- orthorhombic InAl3AsBi3 (space group Amm2, #38), constrained to the InAl3AsSb3 lattice: r2SCAN meta-GGA (remark: without LO-TO splitting) highest optical phonon frequency at Γ 349 cm-1
- cubic ZrTiMoCu (space group F-43m, #216): DFT (PBEsol) (remark: without LO-TO splitting) highest optical phonon frequency at Γ 237 cm-1
- Sn2GeSi5 (space group Cmm2): PET-OMAD-S (machine-learned potential) (remark: without LO-TO splitting) highest optical phonon frequency at Γ 451 cm-1
- rhombohedral Ni3AgAu2In6 (space group R-3, #148), +3% biaxial strain parallel to (0001): DFT (PBEsol) (remark: without LO-TO splitting) highest optical phonon frequency at Γ 242 cm-1
- orthorhombic CdMg3SeTe3 (space group Amm2, #38): r2SCAN meta-GGA (remark: without LO-TO splitting) highest optical phonon frequency at Γ 287 cm-1
- Pd3In (space group Pm-3m), -1.5% biaxial strain in the (111) plane: r2SCAN meta-GGA (remark: without LO-TO splitting) highest optical phonon frequency at Γ 209 cm-1
- monoclinic HfTeSe (space group C2/m, #12), -0.75% biaxial strain parallel to (100): r2SCAN+D3(BJ) (remark: without LO-TO splitting) highest optical phonon frequency at Γ 210 cm-1
- tetragonal HfNI (space group P4/nmm, #129): r2SCAN+D3(BJ) (remark: without LO-TO splitting) highest optical phonon frequency at Γ 702 cm-1
- tetragonal YMn2GeSi (space group I4mm, #107): DFT (PBEsol) (remark: without LO-TO splitting) highest optical phonon frequency at Γ 393 cm-1
- Sr2Bi3 (space group Immm): HSE06 hybrid DFT (remark: without LO-TO splitting) highest optical phonon frequency at Γ 125 cm-1
- tetragonal Nb4N5 (space group I4/m, #87), +1.6% biaxial strain parallel to (001): r2SCAN meta-GGA (remark: without LO-TO splitting) highest optical phonon frequency at Γ 621 cm-1
- monoclinic Mo3WO12 (space group Cm, #8), -2.4% biaxial strain parallel to (001): r2SCAN meta-GGA (remark: without LO-TO splitting) highest optical phonon frequency at Γ 1061 cm-1
- rhombohedral KNa2LaI6 (space group R3, #146): DFT (PBEsol) (remark: without LO-TO splitting) highest optical phonon frequency at Γ 152 cm-1
- orthorhombic Pb4SnS3Se2 (space group Imm2, #44): r2SCAN meta-GGA (remark: without LO-TO splitting) highest optical phonon frequency at Γ 223 cm-1
- monoclinic Lu3AlC2F4 (space group Cm, #8), constrained to the Lu3ScC2F4 lattice: r2SCAN meta-GGA (remark: without LO-TO splitting) highest optical phonon frequency at Γ 696 cm-1
- cubic MgY3N (space group Pm-3m, #221), -1.5% biaxial strain parallel to (001): PET-OMAD-S (machine-learned potential) (remark: without LO-TO splitting) highest optical phonon frequency at Γ 387 cm-1
- tetragonal SnSe2 (space group I-42d, #122), -4.5% uniaxial deformation along [110]: r2SCAN meta-GGA (remark: without LO-TO splitting) highest optical phonon frequency at Γ 242 cm-1
- monoclinic Cs2HfBr2I4 (space group C2/m, #12), constrained to the Tl2HfBr2I4 lattice: r2SCAN meta-GGA (remark: without LO-TO splitting) highest optical phonon frequency at Γ 207 cm-1
- rhombohedral Ga2Al3PBi4 (space group R3m, #160): SevenNet-0 (machine-learned potential) (remark: without LO-TO splitting) highest optical phonon frequency at Γ 421 cm-1
- tetragonal Zr2InAl (space group P4/mmm, #123), +0.5% biaxial strain parallel to (100): DFT-LDA (remark: without LO-TO splitting) highest optical phonon frequency at Γ 311 cm-1
- orthorhombic GaAlN2 (space group Pmmn, #59), 8 GPa: r2SCAN meta-GGA (remark: without LO-TO splitting) highest optical phonon frequency at Γ 732 cm-1
- monoclinic Rb4HCl2Br (space group P2/m, #10): DFT (PBEsol) (remark: without LO-TO splitting) highest optical phonon frequency at Γ 435 cm-1
- monoclinic PdSnTe4 (space group C2/m, #12): rev-vdW-DF2 (remark: without LO-TO splitting) highest optical phonon frequency at Γ 182 cm-1
- tetragonal HfTiZnIn (space group P4mm, #99): DFT (PBEsol) (remark: without LO-TO splitting) highest optical phonon frequency at Γ 229 cm-1